Simulation summary

formula  case  method  remark  result
amorphous InGaZnO$_{4}$ cooled from the melt at 270 K/ps  O atom (bonded to 4 Zn; 3.50 Å from the defect) at an O vacancy (charge +2; the missing O was bonded to 1 In, 1 Ga and 2 Zn; nearest metals Zn at 1.6 Å, In at 2.3 Å, Zn at 2.3 Å, Ga at 2.7 Å and In at 3.4 Å)  r2SCAN meta-GGA  not checked against measurements; a learned potential made the glass; without the cell's charged background, about 0.2 eV higher per unit of positive charge; with the core hole its sign may differ  initial-state O 1s binding-energy shift (relative to its element's mean in the defect-free film) -0.06 eV; initial-state O 1s binding-energy shift (relative to the same atom without the defect) -0.50 eV
the reaction CHCCH* → CHCC* + H* on Mo/Si-terminated tetragonal MoSi2(110)  -  harmonic transition-state theory on optB88-vdW//rev-vdW-DF2  the same calculation in rev-vdW-DF2 missed its lab check on barriers; a much lower path may exist  log10 of the forward rate constant in s⁻¹ (200 °C) -2.3; log10 of the forward rate constant in s⁻¹ (300 °C) 0.7; log10 of the forward rate constant in s⁻¹ (400 °C) 2.8; log10 of the backward rate constant in s⁻¹ (300 °C, per site at unit coverages) 6.1